Relaxed structures from a DFT study of W on Hf's site beside a vacancy of S in free-standing monolayer 1T-HfS2

They can include metastable forms and reference structures, such as a clean host or a free molecule. Learned potentials proposed many of the starting structures, and made any amorphous part.

A slab (Hf35S71W, net moment 4 μB), relaxed in HSE06:
107
Lattice="21.8967 0 0 -10.9484 18.9631 0 0 0 19" pbc="T T F"
S 1.747 1.005 8.005
S 20.144 1.003 8.005
S -0.001 4.19 7.987
S 3.738 4.239 7.986
S 18.156 4.239 7.99
S 10.947 16.807 7.966
S 5.474 1.057 8.102
S 9.126 1.059 8.148
S 16.422 1.057 8.111
S 7.312 4.214 8.145
S -1.847 7.368 8.08
S 1.845 7.369 8.078
S 5.486 7.362 8.13
S 16.41 7.361 8.135
S -3.662 10.53 8.112
S 0 10.533 8.094
S 3.661 10.531 8.111
S 7.308 10.525 8.13
S 10.949 10.523 8.137
S 14.59 10.524 8.131
S -5.483 13.699 8.109
S -1.828 13.697 8.113
S 1.829 13.698 8.115
S 5.483 13.701 8.113
S 9.125 13.692 8.1
S 12.771 13.691 8.098
S -7.314 16.858 8.063
S -3.657 16.853 8.11
S 0.001 16.859 8.129
S 3.658 16.855 8.118
S 7.312 16.859 8.069
S 12.774 1.059 8.153
S 10.95 4.215 8.169
S 14.586 4.213 8.153
S 9.13 7.365 8.166
S 12.769 7.364 8.169
Hf 1.96 3.186 9.22
Hf 19.936 3.186 9.22
W 10.947 18.819 9.359
Hf 0.001 6.297 9.468
Hf -1.821 9.484 9.519
Hf 1.821 9.484 9.519
Hf -3.663 12.65 9.543
Hf 0 12.65 9.541
Hf 3.663 12.65 9.545
Hf 7.327 12.685 9.548
Hf 10.949 12.672 9.532
Hf 14.57 12.685 9.545
Hf -5.511 15.816 9.544
Hf 9.18 15.882 9.503
Hf 12.717 15.883 9.5
Hf -3.687 18.941 9.54
Hf -7.411 18.957 9.476
Hf 7.413 18.957 9.483
Hf 5.511 3.123 9.551
Hf 9.132 3.147 9.586
Hf 12.765 3.147 9.592
Hf 16.386 3.123 9.56
Hf 7.303 6.32 9.592
Hf 10.949 6.327 9.613
Hf 14.594 6.319 9.598
Hf -3.662 6.354 9.555
Hf 3.662 6.354 9.551
Hf 5.494 9.505 9.554
Hf 9.127 9.495 9.581
Hf 12.77 9.495 9.582
Hf 16.403 9.505 9.557
Hf -1.836 15.804 9.553
Hf 1.836 15.804 9.557
Hf 5.511 15.816 9.552
Hf 3.688 18.941 9.55
Hf 0 18.95 9.571
S -1.794 5.133 10.846
S 1.796 5.135 10.846
S 3.532 2.139 10.871
S 18.369 2.14 10.876
S 0.001 8.377 10.93
S -5.535 17.931 10.945
S -9.21 17.971 10.922
S 9.212 17.97 10.928
S 7.27 2.09 11.003
S 10.947 2.094 11.026
S 14.626 2.091 11.012
S 5.443 5.245 10.979
S 16.454 5.247 10.986
S 9.113 5.256 11.03
S 12.781 5.257 11.034
S -3.629 8.411 10.977
S 3.63 8.41 10.974
S 7.289 8.433 11.008
S 10.948 8.439 11.026
S 14.608 8.434 11.012
S -5.476 11.593 10.979
S -1.825 11.574 10.962
S 1.824 11.573 10.963
S 5.476 11.591 10.979
S 9.131 11.61 10.989
S 12.767 11.611 10.989
S -0.001 14.742 10.979
S -7.329 14.776 10.956
S -3.668 14.753 10.971
S 3.667 14.751 10.977
S 7.33 14.774 10.961
S 10.95 14.789 10.958
S -1.844 17.904 10.987
S 1.841 17.903 10.992
S 5.536 17.93 10.954

A slab (Hf35S71W), relaxed in HSE06:
107
Lattice="21.8967 0 0 -10.9484 18.9631 0 0 0 19" pbc="T T F"
S 3.799 4.262 7.907
S 11.048 16.703 7.862
S -0.03 4.16 8.029
S 18.085 4.28 7.981
S 5.456 1.024 8.131
S 7.327 4.203 8.132
S -1.867 7.388 8.089
S 1.841 7.392 8.057
S 5.502 7.378 8.101
S 7.31 10.534 8.121
S 10.962 10.503 8.139
S -0.006 10.558 8.121
S 3.658 10.555 8.122
S 9.146 13.678 8.09
S 12.787 13.672 8.126
S -7.319 16.831 8.139
S 7.286 16.875 8.12
S 1.597 0.959 8.197
S 9.114 1.032 8.191
S 12.774 1.041 8.202
S 16.448 1.043 8.187
S 10.952 4.202 8.179
S 14.577 4.208 8.185
S 9.139 7.357 8.152
S 12.772 7.36 8.188
S 16.385 7.383 8.156
S -3.671 10.545 8.158
S 14.589 10.527 8.166
S -5.485 13.695 8.176
S -1.83 13.706 8.178
S 1.827 13.71 8.17
S 5.481 13.725 8.153
S -3.661 16.843 8.179
S -0.002 16.847 8.196
S 3.668 16.849 8.189
S 20.269 1.018 8.262
Hf 2.046 3.244 9.133
Hf 19.815 3.294 9.241
Hf 0.003 6.323 9.433
W 10.742 18.423 9.364
Hf 5.545 3.123 9.538
Hf 3.691 6.396 9.509
Hf -1.815 9.503 9.539
Hf 1.831 9.508 9.523
Hf 5.51 9.542 9.542
Hf 10.91 12.662 9.533
Hf 9.266 15.976 9.494
Hf -7.433 18.951 9.489
Hf 9.141 3.138 9.594
Hf 12.755 3.13 9.614
Hf 16.344 3.09 9.606
Hf 7.31 6.327 9.574
Hf 10.944 6.325 9.618
Hf 14.575 6.312 9.638
Hf 18.19 6.402 9.576
Hf 9.117 9.5 9.562
Hf 12.751 9.488 9.618
Hf 16.394 9.511 9.601
Hf 14.578 12.639 9.605
Hf -3.655 12.66 9.601
Hf 0.015 12.665 9.599
Hf 3.685 12.674 9.587
Hf 7.352 12.741 9.554
Hf 12.723 15.735 9.592
Hf -5.513 15.817 9.603
Hf -1.825 15.804 9.633
Hf 1.866 15.812 9.627
Hf 5.575 15.829 9.644
Hf -3.684 18.93 9.597
Hf 0.019 18.938 9.619
Hf 3.734 18.923 9.604
Hf 7.526 18.894 9.614
S 3.529 2.173 10.836
S 1.82 5.126 10.781
S -1.809 5.172 10.846
S 18.361 2.189 10.917
S 5.438 5.253 10.946
S 0.009 8.366 10.929
S -9.356 17.927 10.894
S 7.26 2.105 11.022
S 9.101 5.257 11.026
S 16.447 5.264 11.007
S -3.629 8.425 11.011
S 3.637 8.405 10.96
S 7.287 8.428 10.994
S 10.927 8.429 11.035
S 14.599 8.431 11.045
S -5.479 11.587 11.039
S -1.82 11.564 11.01
S 1.832 11.559 10.997
S 5.493 11.582 10.992
S 9.127 11.59 10.993
S 12.755 11.59 11.016
S 0.001 14.739 11.048
S 3.669 14.738 11.04
S 10.941 14.72 11
S -7.334 14.755 11.033
S -3.675 14.75 11.041
S 7.36 14.757 11.006
S -5.579 17.941 10.998
S -1.856 17.913 11.049
S 5.534 17.922 11.046
S 10.935 2.101 11.057
S 14.606 2.095 11.064
S 12.762 5.255 11.055
S 1.84 17.91 11.052
S 9.164 17.87 11.138

A slab (Hf35S71W, charge -1, net moment 1 μB), relaxed in r2SCAN+rVV10:
107
Lattice="21.7999 0 0 -10.8999 18.8793 0 0 0 19" pbc="T T F"
S 10.95 16.598 7.844
S 3.773 4.236 7.927
S -0.016 4.137 8.034
S 18.019 4.24 7.977
S 5.423 1.018 8.147
S 7.29 4.181 8.132
S 5.473 7.346 8.104
S 9.094 7.325 8.14
S 16.323 7.342 8.145
S -1.852 7.352 8.091
S 1.834 7.355 8.069
S -0.005 10.507 8.13
S 3.641 10.509 8.132
S 7.272 10.492 8.119
S 10.907 10.458 8.116
S 14.532 10.482 8.145
S 9.088 13.618 8.075
S 12.727 13.604 8.096
S -7.278 16.788 8.127
S 7.257 16.799 8.129
S 1.593 0.955 8.229
S 9.077 1.025 8.183
S 12.723 1.03 8.198
S 16.378 1.028 8.184
S 10.905 4.179 8.165
S 14.517 4.182 8.173
S 12.717 7.324 8.163
S -3.649 10.5 8.154
S -5.458 13.646 8.166
S -1.823 13.641 8.18
S 1.82 13.647 8.178
S 5.457 13.663 8.163
S -3.65 16.764 8.178
S 0.001 16.768 8.195
S 3.652 16.772 8.194
S 20.188 0.978 8.258
Hf 2.038 3.221 9.173
Hf 19.744 3.236 9.233
W 10.77 18.321 9.445
Hf 0 6.281 9.451
Hf 3.676 6.367 9.527
Hf 1.821 9.463 9.538
Hf 10.882 12.651 9.513
Hf 12.588 15.786 9.537
Hf 9.224 15.886 9.52
Hf 5.518 3.095 9.551
Hf 9.099 3.122 9.587
Hf 12.701 3.119 9.606
Hf 16.282 3.076 9.602
Hf 7.281 6.302 9.573
Hf 10.898 6.306 9.6
Hf 14.514 6.293 9.617
Hf 18.115 6.366 9.575
Hf -1.814 9.458 9.552
Hf 5.494 9.504 9.552
Hf 9.091 9.476 9.555
Hf 12.699 9.471 9.583
Hf 16.306 9.49 9.591
Hf -3.659 12.607 9.611
Hf 0.007 12.61 9.61
Hf 3.672 12.618 9.603
Hf 7.335 12.69 9.568
Hf 14.478 12.651 9.592
Hf -5.533 15.743 9.621
Hf -1.836 15.736 9.632
Hf 1.854 15.738 9.637
Hf 5.557 15.757 9.65
Hf -7.434 18.841 9.556
Hf -3.688 18.839 9.589
Hf 3.712 18.839 9.611
Hf 7.476 18.807 9.622
Hf 0.01 18.85 9.617
S -1.801 5.128 10.849
S 1.81 5.111 10.812
S 3.522 2.171 10.876
S 18.276 2.172 10.927
S 0.006 8.326 10.945
S 7.239 2.094 11.03
S 5.424 5.235 10.957
S 9.07 5.236 11.021
S 12.709 5.235 11.044
S 16.37 5.238 11.004
S -3.616 8.378 11.012
S 3.622 8.368 10.978
S 7.264 8.391 10.996
S 10.889 8.394 11.021
S 14.528 8.394 11.031
S -5.461 11.532 11.035
S -1.817 11.512 11.021
S 1.821 11.508 11.013
S 5.468 11.528 11.011
S 9.095 11.54 10.991
S 12.696 11.54 11.005
S 10.898 14.642 11.008
S -7.312 14.691 11.031
S -3.66 14.685 11.049
S 7.318 14.691 11.037
S -9.231 17.828 11.006
S -5.531 17.854 11.026
S 10.89 2.093 11.055
S 14.544 2.089 11.067
S -0.003 14.674 11.057
S 3.652 14.675 11.057
S -1.845 17.833 11.052
S 1.83 17.831 11.063
S 5.509 17.843 11.063
S 9.145 17.817 11.156

A slab (Hf35S71W, charge -1, net moment 3 μB), relaxed in r2SCAN+rVV10:
107
Lattice="21.7999 0 0 -10.8999 18.8793 0 0 0 19" pbc="T T F"
S 10.901 16.625 7.907
S 3.776 4.237 7.978
S 18.027 4.235 7.976
S 0.001 4.124 8.078
S 5.479 7.347 8.13
S 16.323 7.347 8.125
S -1.839 7.352 8.081
S 1.842 7.353 8.084
S -3.647 10.509 8.14
S 0.001 10.507 8.114
S 3.648 10.508 8.142
S 7.276 10.488 8.143
S 10.9 10.469 8.14
S 14.524 10.489 8.14
S 9.086 13.622 8.133
S 12.714 13.623 8.133
S 5.429 1.028 8.202
S 9.078 1.035 8.222
S 12.72 1.035 8.218
S 16.372 1.027 8.195
S 7.291 4.184 8.18
S 10.899 4.181 8.184
S 14.51 4.183 8.174
S 9.092 7.329 8.168
S 12.707 7.329 8.164
S 1.823 13.649 8.179
S -5.462 13.657 8.172
S -1.823 13.651 8.18
S 5.462 13.655 8.171
S -7.289 16.797 8.17
S -3.651 16.779 8.204
S -0.001 16.778 8.211
S 3.65 16.777 8.198
S 7.289 16.795 8.165
S 1.62 0.976 8.286
S 20.183 0.974 8.286
Hf 2.055 3.258 9.261
Hf 19.748 3.256 9.261
Hf 0.001 6.291 9.468
Hf -1.816 9.45 9.537
Hf 1.817 9.45 9.539
W 10.9 18.374 9.456
Hf 5.533 3.112 9.617
Hf 9.106 3.138 9.639
Hf 12.696 3.138 9.634
Hf 16.27 3.111 9.61
Hf 7.285 6.299 9.615
Hf 10.901 6.299 9.625
Hf 14.516 6.298 9.608
Hf 3.684 6.373 9.563
Hf 18.118 6.372 9.559
Hf 9.092 9.449 9.591
Hf 12.708 9.449 9.588
Hf 5.484 9.478 9.577
Hf 16.317 9.478 9.572
Hf -3.653 12.596 9.603
Hf 0 12.595 9.6
Hf 3.653 12.596 9.604
Hf 7.309 12.635 9.594
Hf 10.9 12.603 9.556
Hf 14.491 12.635 9.594
Hf -5.513 15.738 9.641
Hf -1.833 15.733 9.645
Hf 1.833 15.733 9.642
Hf 5.513 15.737 9.636
Hf 9.187 15.781 9.588
Hf 12.612 15.781 9.59
Hf 7.39 18.849 9.619
Hf -7.393 18.85 9.625
Hf -3.675 18.853 9.635
Hf 3.675 18.853 9.628
Hf 0 18.862 9.65
S 3.535 2.172 10.944
S 18.263 2.17 10.941
S -1.806 5.141 10.865
S 1.806 5.14 10.866
S 5.43 5.246 11.009
S 16.371 5.245 11.003
S 0 8.335 10.951
S -3.617 8.377 11.009
S 3.617 8.378 11.014
S 7.264 8.395 11.031
S 10.901 8.393 11.049
S 14.538 8.394 11.026
S -5.456 11.526 11.027
S -1.818 11.509 11.014
S 1.818 11.51 11.015
S 5.456 11.528 11.03
S 9.092 11.534 11.023
S 12.709 11.533 11.022
S 10.899 14.637 11.049
S 7.307 14.684 11.05
S 7.25 2.092 11.093
S 10.902 2.088 11.089
S 14.552 2.092 11.086
S 9.079 5.241 11.067
S 12.725 5.241 11.063
S -7.308 14.684 11.052
S -3.656 14.675 11.059
S 0.001 14.665 11.066
S 3.657 14.676 11.057
S -9.176 17.822 11.069
S -5.512 17.841 11.07
S -1.834 17.824 11.083
S 1.836 17.824 11.079
S 5.511 17.841 11.063
S 9.174 17.822 11.066

A slab (Hf35S71W, charge -2), relaxed in r2SCAN+rVV10:
107
Lattice="21.7999 0 0 -10.8999 18.8793 0 0 0 19" pbc="T T F"
S 10.902 16.583 7.85
S 0 4.14 8.023
S 3.777 4.224 7.961
S 18.023 4.223 7.958
S 5.476 7.34 8.129
S 16.323 7.34 8.125
S -1.844 7.354 8.075
S 1.844 7.354 8.077
S -3.646 10.512 8.145
S 0 10.515 8.133
S 3.645 10.512 8.148
S 7.269 10.49 8.133
S 10.899 10.455 8.111
S 14.529 10.49 8.13
S 9.078 13.61 8.077
S 12.721 13.61 8.076
S -7.271 16.804 8.145
S 7.268 16.804 8.148
S 5.414 1.012 8.199
S 9.074 1.021 8.231
S 12.723 1.02 8.23
S 16.385 1.011 8.199
S 7.284 4.172 8.175
S 10.899 4.17 8.19
S 14.513 4.172 8.172
S 9.087 7.317 8.159
S 12.711 7.317 8.157
S -5.459 13.667 8.182
S -1.823 13.654 8.2
S 1.822 13.654 8.201
S 5.458 13.667 8.184
S -3.656 16.772 8.224
S 0 16.77 8.232
S 3.655 16.772 8.225
S 1.581 0.952 8.264
S 20.22 0.951 8.267
Hf 2.043 3.205 9.207
Hf 19.756 3.204 9.205
Hf -0.001 6.267 9.447
Hf 18.123 6.363 9.547
Hf -1.818 9.46 9.545
Hf 1.816 9.46 9.547
Hf 10.899 12.676 9.507
Hf 12.57 15.847 9.537
Hf 9.231 15.851 9.537
W 10.897 18.292 9.482
Hf 5.505 3.072 9.594
Hf 9.095 3.113 9.623
Hf 12.704 3.113 9.621
Hf 16.293 3.072 9.591
Hf 7.279 6.296 9.606
Hf 10.9 6.307 9.611
Hf 14.52 6.296 9.603
Hf 3.676 6.362 9.55
Hf 5.493 9.505 9.573
Hf 9.097 9.483 9.567
Hf 12.702 9.483 9.565
Hf 16.305 9.505 9.569
Hf -3.673 12.622 9.622
Hf 0 12.613 9.629
Hf 3.673 12.623 9.624
Hf 7.339 12.687 9.588
Hf 14.46 12.687 9.586
Hf -7.516 18.805 9.64
Hf -3.722 18.836 9.64
Hf 3.722 18.836 9.64
Hf 7.515 18.806 9.644
Hf -1.853 15.739 9.672
Hf 1.854 15.739 9.673
Hf -5.571 15.763 9.671
Hf 5.573 15.765 9.673
Hf 0 18.844 9.659
S -1.803 5.116 10.827
S 1.8 5.116 10.829
S 3.51 2.176 10.93
S 18.288 2.178 10.929
S -0.001 8.325 10.942
S 5.42 5.239 10.99
S 9.079 5.241 11.049
S 12.721 5.241 11.047
S 16.378 5.24 10.986
S -3.618 8.37 10.993
S 3.617 8.37 10.996
S 7.267 8.396 11.017
S 10.9 8.399 11.024
S 14.532 8.396 11.014
S -5.468 11.526 11.03
S -1.82 11.505 11.025
S 1.818 11.505 11.026
S 5.467 11.526 11.032
S 9.103 11.539 11
S 12.697 11.539 10.998
S 10.901 14.629 11.027
S 7.239 2.098 11.08
S 10.9 2.098 11.089
S 14.559 2.099 11.079
S -7.32 14.683 11.061
S -3.661 14.674 11.084
S -0.001 14.668 11.085
S 3.66 14.674 11.086
S 7.32 14.683 11.062
S -9.21 17.805 11.146
S -5.529 17.848 11.086
S -1.842 17.831 11.097
S 1.84 17.831 11.098
S 5.526 17.849 11.089
S 9.207 17.805 11.15

A slab (Hf35S71W, charge +2, net moment 2 μB), relaxed in HSE06:
107
Lattice="21.8967 0 0 -10.9484 18.9631 0 0 0 19" pbc="T T F"
S 3.81 4.287 7.913
S 18.087 4.285 8.006
S 10.948 16.686 7.956
S 1.665 0.998 8.109
S 5.483 1.051 8.09
S -0.031 4.148 8.059
S 7.336 4.223 8.14
S -1.867 7.38 8.101
S 1.843 7.385 8.068
S 5.513 7.385 8.124
S -0.007 10.544 8.11
S 3.666 10.539 8.126
S -1.831 13.7 8.144
S 1.827 13.702 8.141
S 5.489 13.699 8.143
S -7.334 16.808 8.119
S -3.651 16.851 8.131
S 7.32 16.87 8.137
S 9.13 1.056 8.162
S 12.782 1.062 8.184
S 16.447 1.056 8.178
S 10.959 4.223 8.193
S 14.579 4.223 8.2
S 9.145 7.374 8.194
S 12.769 7.376 8.224
S 16.382 7.387 8.178
S -3.677 10.534 8.156
S 7.32 10.525 8.162
S 10.959 10.523 8.207
S 14.576 10.53 8.194
S -5.495 13.682 8.166
S 9.138 13.662 8.163
S 12.766 13.683 8.174
S 0.002 16.859 8.156
S 3.66 16.861 8.151
S 20.263 1.032 8.268
Hf 2.069 3.285 9.15
W 10.955 18.535 9.235
Hf 19.819 3.317 9.273
Hf 0.006 6.332 9.449
Hf -7.335 18.961 9.437
Hf 5.562 3.148 9.543
Hf 3.695 6.403 9.527
Hf -1.814 9.501 9.539
Hf 1.822 9.498 9.523
Hf 16.329 3.143 9.634
Hf 9.147 3.154 9.601
Hf 12.748 3.154 9.631
Hf 7.316 6.328 9.606
Hf -3.698 6.411 9.592
Hf 5.495 9.513 9.573
Hf 9.121 9.476 9.63
Hf 16.408 9.5 9.618
Hf 3.651 12.643 9.566
Hf 10.926 12.618 9.638
Hf 14.613 12.602 9.621
Hf -3.64 12.65 9.577
Hf 0.005 12.651 9.567
Hf 7.306 12.651 9.585
Hf -9.055 15.684 9.626
Hf -5.451 15.812 9.553
Hf -1.814 15.8 9.586
Hf 1.829 15.799 9.585
Hf 5.476 15.792 9.573
Hf 9.11 15.793 9.587
Hf -3.653 18.946 9.559
Hf 3.657 18.941 9.586
Hf 7.331 18.938 9.593
Hf 0.002 18.95 9.595
Hf 10.944 6.324 9.656
Hf 14.572 6.327 9.664
Hf 12.756 9.475 9.668
S 3.538 2.155 10.815
S 1.83 5.136 10.801
S 18.346 2.17 10.926
S -1.809 5.18 10.874
S 0.008 8.372 10.938
S 9.272 17.918 10.913
S -9.309 18.001 10.855
S 7.268 2.094 11.008
S 5.439 5.247 10.965
S 16.451 5.265 11.033
S -3.624 8.433 11.026
S 3.628 8.41 10.98
S 7.277 8.424 11.036
S -5.462 11.601 11.048
S -1.816 11.575 10.996
S 1.823 11.568 10.985
S 5.464 11.584 11.011
S 0 14.742 11.013
S 3.662 14.748 11.007
S -3.663 14.76 11.008
S 7.303 14.753 11.013
S 10.954 14.77 11.021
S -5.552 17.943 10.95
S -1.849 17.909 11.011
S 1.836 17.902 11.023
S 5.522 17.914 11.018
S 10.936 2.09 11.051
S 14.602 2.085 11.061
S 9.104 5.25 11.052
S 12.768 5.253 11.082
S 10.934 8.427 11.087
S 14.612 8.435 11.077
S 9.107 11.594 11.056
S 12.778 11.6 11.068
S -7.289 14.773 11.052

A slab (Hf35S71W, charge +1, net moment 3 μB), relaxed in HSE06:
107
Lattice="21.8967 0 0 -10.9484 18.9631 0 0 0 19" pbc="T T F"
S 3.813 4.28 7.938
S -0.002 4.147 8.042
S 18.084 4.28 7.95
S 10.949 16.669 7.965
S 5.46 1.045 8.132
S 16.438 1.047 8.141
S 7.328 4.218 8.15
S -1.856 7.38 8.072
S 1.853 7.381 8.066
S 5.513 7.381 8.129
S 16.386 7.38 8.14
S -3.671 10.536 8.127
S -0.001 10.542 8.095
S 3.67 10.538 8.122
S -5.49 13.695 8.14
S -1.831 13.699 8.13
S 1.832 13.699 8.13
S 5.491 13.698 8.14
S 9.13 13.664 8.144
S 12.769 13.662 8.144
S -3.662 16.849 8.132
S -7.324 16.855 8.11
S 0.001 16.853 8.143
S 3.664 16.85 8.137
S 7.323 16.857 8.116
S 1.655 1.012 8.183
S 20.24 1.013 8.188
S 9.123 1.053 8.159
S 12.778 1.054 8.164
S 10.951 4.218 8.177
S 14.572 4.218 8.16
S 9.138 7.37 8.185
S 12.763 7.37 8.191
S 7.318 10.525 8.157
S 10.951 10.516 8.179
S 14.581 10.523 8.162
Hf 2.076 3.285 9.187
Hf 19.822 3.285 9.196
W 10.949 18.558 9.326
Hf 0.001 6.322 9.436
Hf 3.699 6.405 9.539
Hf -1.819 9.498 9.518
Hf 1.821 9.498 9.514
Hf -7.384 18.939 9.531
Hf 7.383 18.94 9.538
Hf 5.562 3.131 9.566
Hf 9.147 3.147 9.595
Hf 12.751 3.147 9.601
Hf 16.335 3.132 9.579
Hf 7.319 6.326 9.609
Hf 10.949 6.327 9.636
Hf 14.578 6.327 9.621
Hf -3.697 6.404 9.551
Hf 5.503 9.52 9.572
Hf 9.13 9.486 9.619
Hf 12.767 9.487 9.625
Hf 16.396 9.518 9.581
Hf -3.657 12.649 9.563
Hf 3.659 12.649 9.561
Hf 10.948 12.64 9.594
Hf 0.001 12.653 9.552
Hf 7.323 12.666 9.585
Hf 14.577 12.663 9.587
Hf -5.496 15.803 9.568
Hf -1.83 15.799 9.572
Hf 1.833 15.8 9.573
Hf 5.499 15.802 9.573
Hf 9.153 15.81 9.568
Hf 12.747 15.807 9.566
Hf -3.674 18.935 9.555
Hf 0 18.943 9.578
Hf 3.675 18.934 9.563
S -1.816 5.154 10.823
S 1.821 5.154 10.816
S 3.547 2.177 10.865
S 18.351 2.175 10.875
S 0.002 8.37 10.922
S -9.232 17.921 10.946
S 9.236 17.922 10.949
S 7.283 2.089 11.018
S 10.947 2.088 11.036
S 14.612 2.088 11.028
S 9.116 5.25 11.044
S 5.446 5.256 10.976
S 16.452 5.257 10.989
S -3.625 8.42 10.989
S 3.628 8.418 10.98
S 7.284 8.428 11.032
S 14.613 8.429 11.041
S -5.465 11.588 11.013
S -1.819 11.57 10.976
S 1.821 11.568 10.973
S 5.466 11.586 11.008
S 9.122 11.594 11.037
S 12.775 11.595 11.039
S 0 14.74 10.997
S 3.663 14.75 10.998
S -7.309 14.756 11.003
S -3.663 14.752 10.997
S 7.311 14.755 11.006
S 10.949 14.757 11.018
S -5.531 17.928 10.981
S -1.842 17.904 11.002
S 1.84 17.903 11.005
S 5.532 17.926 10.988
S 12.779 5.25 11.051
S 10.947 8.426 11.062

A slab (Hf35S71W, net moment 2 μB), relaxed in HSE06:
107
Lattice="21.8967 0 0 -10.9484 18.9631 0 0 0 19" pbc="T T F"
S 10.948 16.694 7.901
S 3.805 4.265 7.997
S 18.091 4.265 7.999
S -0.001 4.143 8.088
S -1.854 7.38 8.112
S 1.853 7.381 8.11
S -0.001 10.549 8.142
S 5.45 1.038 8.214
S 9.118 1.045 8.232
S 12.779 1.045 8.233
S 16.447 1.038 8.216
S 7.325 4.207 8.208
S 10.949 4.206 8.229
S 14.573 4.207 8.211
S 5.509 7.377 8.17
S 9.133 7.358 8.217
S 12.764 7.358 8.218
S 16.388 7.377 8.172
S -3.668 10.546 8.167
S 3.668 10.546 8.166
S 7.311 10.531 8.182
S 10.949 10.503 8.181
S 14.586 10.531 8.183
S -5.489 13.713 8.19
S -1.833 13.707 8.188
S 1.833 13.707 8.188
S 5.49 13.714 8.189
S 9.127 13.677 8.155
S 12.77 13.677 8.155
S -7.325 16.874 8.179
S -3.671 16.851 8.209
S 0 16.854 8.213
S 3.672 16.852 8.209
S 7.326 16.874 8.18
S 1.618 0.977 8.301
S 20.278 0.978 8.303
Hf 2.067 3.268 9.248
Hf 19.83 3.268 9.251
Hf 0 6.322 9.478
W 10.949 18.447 9.463
Hf 5.556 3.115 9.627
Hf 16.341 3.115 9.631
Hf 3.702 6.402 9.586
Hf 18.195 6.402 9.588
Hf -1.825 9.504 9.559
Hf 1.825 9.504 9.558
Hf 5.514 9.533 9.607
Hf 9.132 9.502 9.632
Hf 12.765 9.503 9.633
Hf 16.383 9.533 9.608
Hf -3.673 12.662 9.617
Hf 0 12.663 9.607
Hf 3.673 12.662 9.616
Hf 7.347 12.706 9.619
Hf 10.949 12.671 9.574
Hf 14.55 12.706 9.62
Hf -5.547 15.81 9.648
Hf -1.846 15.805 9.641
Hf 1.846 15.805 9.641
Hf 5.547 15.81 9.648
Hf 9.25 15.869 9.593
Hf 12.646 15.87 9.593
Hf -7.44 18.926 9.629
Hf -3.697 18.927 9.632
Hf 0 18.938 9.648
Hf 3.697 18.927 9.633
Hf 7.44 18.926 9.631
Hf 9.144 3.14 9.654
Hf 12.753 3.14 9.655
Hf 7.318 6.327 9.653
Hf 10.948 6.332 9.67
Hf 14.578 6.327 9.655
S 3.544 2.189 10.939
S 18.353 2.189 10.942
S -1.814 5.154 10.865
S 1.815 5.154 10.864
S 5.445 5.265 11.026
S 16.451 5.265 11.029
S -3.628 8.421 11.022
S 0.001 8.371 10.962
S 3.629 8.421 11.02
S -5.477 11.588 11.047
S -1.822 11.568 11.022
S 1.822 11.567 11.021
S 5.477 11.588 11.045
S 9.132 11.593 11.047
S 12.765 11.593 11.048
S 7.282 2.094 11.09
S 10.948 2.092 11.099
S 14.614 2.094 11.092
S 9.117 5.258 11.091
S 12.779 5.258 11.092
S 7.29 8.435 11.063
S 10.948 8.435 11.082
S 14.607 8.436 11.064
S -3.669 14.746 11.059
S 0 14.737 11.057
S 3.669 14.745 11.058
S 10.948 14.705 11.061
S -7.342 14.758 11.057
S 7.342 14.757 11.056
S -9.213 17.898 11.075
S -5.534 17.922 11.067
S -1.842 17.902 11.075
S 1.842 17.901 11.076
S 5.535 17.922 11.068
S 9.215 17.898 11.075

A slab (Hf35S71W, charge -1, net moment 1 μB), relaxed in HSE06:
107
Lattice="21.8967 0 0 -10.9484 18.9631 0 0 0 19" pbc="T T F"
S 11.006 16.674 7.83
S 3.805 4.255 7.927
S -0.009 4.149 8.025
S 18.091 4.261 7.953
S 7.327 4.199 8.143
S -1.856 7.384 8.072
S 1.849 7.386 8.06
S 5.503 7.377 8.107
S 9.134 7.354 8.144
S 16.393 7.376 8.128
S -3.663 10.549 8.141
S 7.306 10.537 8.12
S 10.955 10.5 8.112
S 14.596 10.531 8.138
S -0.001 10.555 8.119
S 3.661 10.554 8.129
S 9.128 13.68 8.072
S 12.787 13.667 8.093
S -7.308 16.873 8.138
S 7.288 16.876 8.129
S 1.599 0.959 8.247
S 5.45 1.022 8.165
S 9.117 1.03 8.196
S 12.778 1.033 8.199
S 16.453 1.028 8.18
S 10.951 4.197 8.17
S 14.578 4.2 8.163
S 12.772 7.355 8.159
S -5.48 13.713 8.166
S -1.829 13.705 8.178
S 1.83 13.708 8.175
S 5.481 13.725 8.162
S -3.666 16.841 8.19
S 0.001 16.843 8.2
S 3.67 16.843 8.195
S 20.29 0.978 8.256
Hf 2.058 3.234 9.161
Hf 19.825 3.249 9.203
Hf 0.002 6.308 9.43
Hf 3.697 6.393 9.521
Hf 18.195 6.393 9.547
Hf -1.821 9.499 9.532
Hf 1.83 9.504 9.525
Hf 5.519 9.544 9.549
Hf 10.93 12.712 9.498
Hf 12.627 15.874 9.529
Hf 9.283 15.983 9.509
W 10.801 18.392 9.455
Hf 5.549 3.108 9.557
Hf 9.144 3.135 9.594
Hf 12.76 3.13 9.599
Hf 16.352 3.086 9.581
Hf 7.317 6.329 9.579
Hf 10.95 6.334 9.599
Hf 14.58 6.32 9.604
Hf 9.134 9.518 9.551
Hf 12.757 9.514 9.574
Hf 16.381 9.531 9.572
Hf -3.675 12.663 9.601
Hf 0.008 12.665 9.6
Hf 3.69 12.674 9.598
Hf 7.369 12.747 9.56
Hf 14.54 12.709 9.584
Hf -5.561 15.813 9.628
Hf -1.843 15.804 9.633
Hf 1.866 15.808 9.634
Hf -7.478 18.925 9.571
Hf -3.704 18.921 9.602
Hf 0.013 18.933 9.619
Hf 3.737 18.919 9.604
Hf 7.539 18.884 9.617
Hf 5.591 15.829 9.651
S -1.811 5.148 10.817
S 1.818 5.133 10.794
S 3.54 2.191 10.875
S 18.361 2.191 10.903
S 0.005 8.359 10.923
S 7.277 2.105 11.037
S 5.447 5.261 10.957
S 9.116 5.261 11.022
S 12.772 5.258 11.033
S 16.449 5.261 10.98
S -3.63 8.412 10.986
S 3.638 8.406 10.967
S 7.298 8.431 10.993
S 10.941 8.432 11.012
S 14.598 8.43 11.013
S -5.483 11.579 11.017
S -1.823 11.558 11.003
S 1.829 11.555 10.999
S 5.494 11.579 11.001
S 9.139 11.59 10.979
S 12.753 11.589 10.991
S -3.673 14.744 11.043
S -0.001 14.735 11.049
S 3.668 14.737 11.049
S 10.948 14.703 10.995
S -7.346 14.753 11.021
S 7.355 14.753 11.025
S -9.276 17.899 11.009
S -5.554 17.933 11.032
S 10.945 2.102 11.053
S 14.613 2.1 11.052
S -1.847 17.91 11.053
S 1.843 17.91 11.055
S 5.536 17.924 11.054
S 9.175 17.888 11.17
